First-principles data

Task: estimate the rev-vdW-DF2 result for atomic F adsorbed on TiN(111), with a full layer of O in the places of the next N, and H on one O in three (coverage 1.08 per nm²) (remark: an idealized termination; a bond of the surface opens).
Answer: shortest adsorbate–surface F–Ti distance 1.79 angstrom

Q: What does r2SCAN+rVV10 give for ClF<sub>3</sub> on an initially clean TiO<sub>2</sub>(101) surface, anatase polymorph (adsorbed without dissociation, 0.86/nm²) (remark: at best metastable, as a reacted form is lower in r2SCAN+rVV10)?
A: The shortest adsorbate–surface F–Ti distance is 2.18 angstrom, the shortest adsorbate–surface Cl–O distance is 2.03 angstrom and the largest Δr(Cl–F) upon adsorption is 0.138 angstrom.

Q: What does rev-vdW-DF2 give for the SiF<sub>2</sub> adsorbate on a Si/Ti-terminated (131) slab of C54-type TiSi<sub>2</sub> (bulk axes a < b < c)?
A: The shortest F-Ti distance (adsorbate F, surface Ti) is 2.08 angstrom, the shortest bond between an Si atom of the adsorbate and an Si atom of the surface is 2.35 angstrom, the shortest Si-Ti distance (adsorbate Si, surface Ti) is 2.79 angstrom and the longest intra-adsorbate F-Si bond length is 1.81 angstrom.

Q: What does rev-vdW-DF2 give for SiClF3 adsorbed on Si/Ti-terminated Ti5Si3(0001) (remark: the program warned about an electronic state; some starts fell apart, so it may be short-lived)?
A: The shortest F-Ti distance (adsorbate F, surface Ti) is 2.05 angstrom, the shortest Si-Ti distance (adsorbate Si, surface Ti) is 2.64 angstrom, the shortest Cl-Ti distance (adsorbate Cl, surface Ti) is 2.56 angstrom, the longest intra-adsorbate F-Si bond length is 1.79 angstrom and the intra-adsorbate Si–Cl bond length is 2.19 angstrom.

Task: estimate the vdW-DF2 result for the XeF<sub>2</sub> adsorption complex on clean Ti(0001) (coverage 0.84 per nm², reacted: split into Xe (unbound) and 2 × F (on Ti), 2 Xe-F bonds opened).
Answer: shortest adsorbate–surface F–Ti distance 2.12 angstrom